Simulation summary

Sc<sub>2</sub>Mg<sub>3</sub>Au<sub>2</sub>Zn (P-4m2, No. 115)
functional: r²SCAN
nearest-neighbour bond length d(Sc–Au): 2.84 Å
nearest-neighbour bond length d(Sc–Zn): 2.84 Å
nearest-neighbour bond length d(Mg–Au): 2.86 Å
nearest-neighbour spacing d(Mg–Mg): 2.92 Å

Rh<sub>8</sub>SnSb<sub>2</sub> (Immm, No. 71)
functional: r²SCAN
nearest-neighbour bond length d(Rh–Sb): 2.66 Å
nearest-neighbour spacing d(Rh–Rh): 2.70 Å
nearest-neighbour bond length d(Rh–Sn): 2.70 Å

Rh<sub>2</sub>B (Pnnm, No. 58)
functional: r²SCAN
nearest-neighbour bond length d(Rh–B): 2.10 Å

K<sub>4</sub>Rh<sub>3</sub>IrO<sub>8</sub> (R-3m, No. 166)
functional: r²SCAN
nearest-neighbour bond length d(Rh–O): 2.08 Å
nearest-neighbour bond length d(Ir–O): 2.09 Å
nearest-neighbour bond length d(K–O): 2.63 Å

Ta<sub>4</sub>GeC<sub>2</sub>Sb (P-6m2, No. 187)
functional: r²SCAN
nearest-neighbour bond length d(Ta–C): 2.20 Å
nearest-neighbour bond length d(Ta–Ge): 2.70 Å
nearest-neighbour bond length d(Ta–Sb): 2.88 Å

MgCdS<sub>2</sub> (R-3m, No. 166)
functional: r²SCAN
nearest-neighbour bond length d(Mg–S): 2.63 Å
nearest-neighbour bond length d(Cd–S): 2.71 Å

Ca<sub>6</sub>CuSb<sub>2</sub> (P-62m, No. 189)
functional: r2SCAN+rVV10
nearest-neighbour bond length d(Ca–Cu): 3.05 Å
nearest-neighbour bond length d(Ca–Sb): 3.18 Å

Fe2Ge (P-3m1)
functional: r²SCAN
nearest-neighbour bond length d(Fe–Ge): 2.41 Å
nearest-neighbour spacing d(Fe–Fe): 2.53 Å